DFT results

compound, system, theory, remark, energy relative to the wurtzite film [meV per formula unit]
"magnesium and silicon co-doped AlN, hexagonal BN-like polymorph with planarity enforced, 16.7% and 16.7% of cation sites respectively", "clamped to the wurtzite phase's (0001) plane at -2% biaxial strain, one quasi-random Al32Mg8Si8N48 cell", r²SCAN, not checked against measurements, 575.5
"calcium and titanium co-doped AlN, hexagonal BN-like polymorph with planarity enforced, 16.7% and 16.7% of cation sites respectively", "clamped to the wurtzite phase's (0001) plane at +1% biaxial strain, one quasi-random Al32Ca8Ti8N48 cell", r2SCAN+rVV10, not checked against measurements, 270.9
"layered hexagonal AlN alloyed with Y (8.33% of the cation sublattice), flat layers imposed", "clamped to the wurtzite phase's (0001) plane at -1% biaxial strain, one quasi-random Al44Y4N48 cell", GGA-PBEsol, not checked against measurements, 442.2
layered hexagonal (held flat) GaN with Mg on 16.7% of the cation sites and Si on 16.7% of the cation sites, "clamped to the wurtzite phase's (0001) plane at 0% biaxial strain, one quasi-random Ga32Mg8Si8N48 cell", HSE06 on r2SCAN+rVV10 geometries, not checked against measurements, 530.6
layered hexagonal (held flat) AlN with Mg on 16.7% of the cation sites and Zr on 16.7% of the cation sites, "clamped to the wurtzite phase's (0001) plane at -1% biaxial strain, one quasi-random Al32Mg8Zr8N48 cell", GGA-PBEsol, not checked against measurements, 283.9
"zinc and titanium co-doped GaN, hexagonal BN-like polymorph with planarity enforced, 8.33% and 8.33% of cation sites respectively", "clamped to the wurtzite phase's (0001) plane at -2% biaxial strain, one quasi-random Ga40Zn4Ti4N48 cell", r2SCAN+rVV10, not checked against measurements, 578.9
"layered hexagonal GaN alloyed with Gd (33.3% of the cation sublattice), flat layers imposed", "clamped to the wurtzite phase's (0001) plane at -2% biaxial strain, one quasi-random Ga32Gd16N48 cell", GGA-PBEsol, not checked against measurements, 384.8
"zinc and titanium co-doped GaN, hexagonal BN-like polymorph with planarity enforced, 16.7% and 16.7% of cation sites respectively", "clamped to the wurtzite phase's (0001) plane at 0% biaxial strain, one quasi-random Ga32Zn8Ti8N48 cell", GGA-PBEsol, not checked against measurements, 385.1
"layered hexagonal ZnO alloyed with Cd (25% of the cation sublattice), flat layers imposed", "clamped to the wurtzite phase's (0001) plane at -3% biaxial strain, one quasi-random Zn36Cd12O48 cell", GGA-PBEsol, not checked against measurements, 314.5
"magnesium and hafnium co-doped GaN, hexagonal BN-like polymorph with planarity enforced, 16.7% and 16.7% of cation sites respectively", "clamped to the wurtzite phase's (0001) plane at -2% biaxial strain, one quasi-random Ga32Mg8Hf8N48 cell", DFT-LDA, not checked against measurements, 459.7
"layered hexagonal AlN alloyed with Y (33.3% of the cation sublattice), flat layers imposed", "clamped to the wurtzite phase's (0001) plane at -2% biaxial strain, one quasi-random Al32Y16N48 cell", HSE06 on r2SCAN+rVV10 geometries, not checked against measurements, 430.8
"calcium and zirconium co-doped AlN, hexagonal BN-like polymorph with planarity enforced, 16.7% and 16.7% of cation sites respectively", "clamped to the wurtzite phase's (0001) plane at +3% biaxial strain, one quasi-random Al32Ca8Zr8N48 cell", GGA-PBEsol, not checked against measurements, 113.5